First-principles data

| compound | system | theory | remark | ⁶⁷Zn quadrupole coupling C_Q (eQV_zz/h) [MHz] |
|---|---|---|---|---|
| InGaZnO4 quenched into the amorphous state at 3 K ps⁻¹ | Zn atom (bonded to 5 O; 2.83 Å from the defect) at an O vacancy (charge +2; the missing O was bonded to 1 In, 1 Ga and 1 Zn; nearest metals Zn at 2.3 Å, Zn at 2.8 Å, Ga at 3.0 Å, Ga at 3.0 Å and In at 3.2 Å) | LAK on r²SCAN geometries | such values missed their lab check; a learned potential made the glass | 12.2 |